First-principles data

At the PBEsol+DMFT level, the (100) surface of Hf2TiGa2 in P4/mbm, No. 127 (10.4 Å slab) shows a largest lasting moment of a d shell in the paramagnet of 0.784 μB, a largest instantaneous moment of a d shell of 1.767 μB and a mass enhancement of the quasiparticles of 1.360.
According to WC, the (100) surface of BeCN2 in I-4m2, No. 119 (8.9 Å slab) (remark: doubtful: it includes the strain energy of another functional's geometry) has a surface energy of 0.5 J/m2.
Experiment gives undoped Ga0.25Al0.75As (alloy, F-43m) a band gap of 2.0 eV (300 K, indirect, Schottky barrier photoresponse). At the hybrid DFT (HSE06) level, Hg substituting for Al (site 1 of 2) in GaAl3As4 in I-42m (1 in 12) shows a calculated widest gap near the Fermi level of 1.762 eV and a calculated gap between filled and empty levels of 0.000 eV.
According to hybrid DFT (HSE06), MnFe2Pd3Ni3 in R32 has a formation energy of -0.2 eV/atom.